Computed values

When Ga substituting for Al in Sr3Al2Sn4 (C2/m, #12) (site fraction 1/6) is calculated with r2SCAN, the unit-cell parameter a is 13.15 Å, the lattice constant b is 4.525 Å, the cell parameter along the c axis is 9.536 Å, the avg. dopant–NN distance (4 neighbors) is 2.794 Å and the change in average atomic volume is 0.034 %. We ran r2SCAN on Zn substituting for Ga (site 3 of 3) in Ga3B2P5 (R3m, #160) (site fraction 1/9) and found that its unit-cell parameter a is 3.576 Å, its cell parameter along the c axis is 44.95 Å, its avg. dopant–NN distance (4 neighbors) is 2.280 Å and its change in average atomic volume is -0.821 %. We ran PBEsol on Na2MnSnO4 (P2/m, #10) and found that its unit-cell parameter a is 5.543 Å, its lattice constant b is 3.168 Å and its cell parameter along the c axis is 5.734 Å. We ran r2SCAN on Ru substituting for Rh in Ir2RhGa4 (I4/mmm, #139) (site fraction 1/4) and found that its unit-cell parameter a is 6.024 Å, its cell parameter along the c axis is 5.848 Å, its avg. dopant–NN distance (8 neighbors) is 2.563 Å and its change in average atomic volume is -0.122 %. We ran PBEsol on Co7Pd (P-6m2, #187) and found that its unit-cell parameter a is 5.017 Å and its cell parameter along the c axis is 4.027 Å. When MoWMnAl (F-43m, #216) is calculated with PBEsol, the unit-cell parameter a is 6.096 Å, the mass per unit volume is 10.61 g cm⁻³, the mean nearest-neighbor separation is 2.639 Å and the average distance from W to its 8 nearest neighbors is 2.639 Å. We ran PBEsol on Ga6AlAs6Sb (R3m, #160) and found that its unit-cell parameter a is 4.051 Å and its cell parameter along the c axis is 69.47 Å. When Cr substituting for Mn in Zr2VMnGe2 (P-4m2, #115) (site fraction 1/4) is calculated with r2SCAN (remark: doubtful), the unit-cell parameter a is 3.772 Å, the cell parameter along the c axis is 7.219 Å, the avg. dopant–NN distance (8 neighbors) is 2.617 Å and the change in average atomic volume is 0.044 %. When Zn substituting for Al (site 2 of 4) in ordered In0.125Ga0.375Al0.5P (R3m, #160) (site fraction 1/12) is calculated with r2SCAN, the unit-cell parameter a is 3.901 Å, the cell parameter along the c axis is 76.55 Å, the avg. dopant–NN distance (4 neighbors) is 2.369 Å and the change in average atomic volume is -0.173 %. We ran HSE06 on BaPtAs2O8 (C2/m, #12) and found that its unit-cell parameter a is 8.231 Å, its lattice constant b is 5.416 Å and its cell parameter along the c axis is 7.906 Å. We ran r2SCAN on Mn substituting for Ni in CsCl-type nickel monoaluminide (site fraction 1/16) and found that its unit-cell parameter a is 2.865 Å, its avg. dopant–NN distance (8 neighbors) is 2.474 Å and its change in average atomic volume is 0.218 %. We ran r2SCAN on P substituting for Te in ScTeSe (Cmcm, #63) (12.5% P doping) and found that its unit-cell parameter a is 4.033 Å, its lattice constant b is 14.63 Å, its cell parameter along the c axis is 5.390 Å, its avg. dopant–NN distance (4 neighbors) is 2.663 Å and its change in average atomic volume is -2.182 %. When Sc8S4AsSe7 (C2, #5) (near configuration) is calculated with r2SCAN, the unit-cell parameter a is 16.64 Å, the lattice constant b is 11.64 Å, the cell parameter along the c axis is 12.32 Å and the minimum distance between the two arsenic atoms is 2.541 Å. We ran r2SCAN on In substituting for Sn in SnGeSi10 (P3m1, #156) (site fraction 1/4) and found that its unit-cell parameter a is 3.912 Å, its cell parameter along the c axis is 19.37 Å, its avg. dopant–NN distance (4 neighbors) is 2.526 Å and its change in average atomic volume is -0.228 %. When PrCu2Ge2 (I4/mmm, #139) is calculated with PBEsol, the unit-cell parameter a is 4.082 Å and the cell parameter along the c axis is 10.16 Å. In the lab, it shows a = 4.154, c = 10.206 Å (CeAl2Ga2 type). We ran r2SCAN on Ti substituting for La (next to 3 H) in La2Se2HF (P-6m2, #187) (site fraction 1/8) and found that its unit-cell parameter a is 4.135 Å, its cell parameter along the c axis is 8.107 Å, its avg. dopant–NN distance (3 neighbors) is 1.945 Å and its change in average atomic volume is -2.730 %. We ran r2SCAN on Ga3BP4 (P-4m2, #115) and found that its unit-cell parameter a is 3.670 Å and its cell parameter along the c axis is 10.65 Å. We ran r2SCAN on MgFeF4 (C2/c, #15) and found that its unit-cell parameter a is 6.850 Å, its lattice constant b is 10.85 Å, its cell parameter along the c axis is 4.913 Å, its mass per unit volume is 3.878 g cm⁻³, its mean nearest-neighbor separation is 1.985 Å and its conventional unit cell angle β is 132.9 degrees. When Ta substituting for W in a sheet of WSe2 (1 in 12) is calculated with r2SCAN, the unit-cell parameter a is 3.323 Å, the thickness t measured between outermost atomic centres is 3.351 Å, the avg. dopant–NN distance (6 neighbors) is 2.572 Å and the areal strain based on area per atom is 0.521 %. We ran r2SCAN+D3(BJ) on Sb2S3 (P21/c) and found that its unit-cell parameter a is 4.251 Å, its lattice constant b is 9.829 Å and its cell parameter along the c axis is 13.15 Å. When Pt substituting for Co in VCo3 (Pm-3m) (1 in 24) is calculated with r2SCAN, the unit-cell parameter a is 3.496 Å, the avg. dopant–NN distance (12 neighbors) is 2.529 Å and the change in average atomic volume is 1.786 %. When Co substituting for Ru (site 2 of 4) in Ru7Ni3 (P-6m2, #187) (14.3% Co doping) is calculated with r2SCAN, the unit-cell parameter a is 2.656 Å, the cell parameter along the c axis is 20.53 Å, the avg. dopant–NN distance (12 neighbors) is 2.606 Å and the change in average atomic volume is -1.960 %. We ran r2SCAN on In substituting for Sr (9-fold site) in n = 3 Ruddlesden–Popper Sr4Ti3O10 (25% In doping) and found that its unit-cell parameter a is 3.915 Å, its cell parameter along the c axis is 28.06 Å and its change in average atomic volume is 0.100 %. We ran r2SCAN on Cu substituting for Cd (site 1 of 3) in Mg2Cd3ZnS6 (P3m1, #156) (site fraction 1/12) and found that its unit-cell parameter a is 4.024 Å, its cell parameter along the c axis is 19.81 Å, its avg. dopant–NN distance (4 neighbors) is 2.326 Å and its change in average atomic volume is -1.483 %. We ran PBEsol on Gd substituting for Ti in anti-CdI2-type dititanium oxide (P-3m1, #164) (site fraction 1/18) and found that its unit-cell parameter a is 2.994 Å, its cell parameter along the c axis is 4.767 Å, its avg. dopant–NN distance (3 neighbors) is 2.260 Å and its change in average atomic volume is 3.702 %. We ran r2SCAN on Ti4Mo3 (R-3m, #166) and found that its unit-cell parameter a is 4.445 Å, its cell parameter along the c axis is 19.72 Å, its mass per unit volume is 7.078 g cm⁻³, its mean nearest-neighbor separation is 2.712 Å and its minimum distance between any two atoms is 2.704 Å. When Mg substituting for In in TiAl3-type Pd3In (site fraction 1/8) is calculated with r2SCAN, the unit-cell parameter a is 4.116 Å, the cell parameter along the c axis is 7.508 Å, the avg. dopant–NN distance (12 neighbors) is 2.809 Å and the change in average atomic volume is -0.530 %. We ran r2SCAN+D3(BJ) on Hf substituting for Mo in 2H-molybdenum disulphide (25% Hf doping) and found that its unit-cell parameter a is 3.257 Å, its cell parameter along the c axis is 12.31 Å, its avg. dopant–NN distance (6 neighbors) is 2.485 Å and its change in average atomic volume is 5.357 %. When Sr substituting for La in pyrochlore lanthanum stannate (site fraction 1/8) is calculated with r2SCAN, the unit-cell parameter a is 10.73 Å, the avg. dopant–NN distance (8 neighbors) is 2.617 Å and the change in average atomic volume is 0.196 %. When Sb substituting for Si in LaCu6Si2 (P4/mmm) (12.5% Sb) is calculated with r2SCAN, the unit-cell parameter a is 4.171 Å, the cell parameter along the c axis is 7.731 Å, the avg. dopant–NN distance (6 neighbors) is 2.610 Å and the change in average atomic volume is 2.284 %. When ZrMo2VS8 (Pmm2, #25) is calculated with r2SCAN+D3(BJ), the unit-cell parameter a is 3.255 Å, the lattice constant b is 12.11 Å and the cell parameter along the c axis is 5.697 Å. When ScS (P63/mmc) is calculated with r2SCAN, the unit-cell parameter a is 3.642 Å, the cell parameter along the c axis is 12.37 Å, the mass per unit volume is 3.601 g cm⁻³, the mean nearest-neighbor separation is 2.579 Å and the minimum distance between any two atoms is 2.546 Å. In the lab, ScS (Fm-3m) shows a density of 3.66 g/cm³ (x-ray).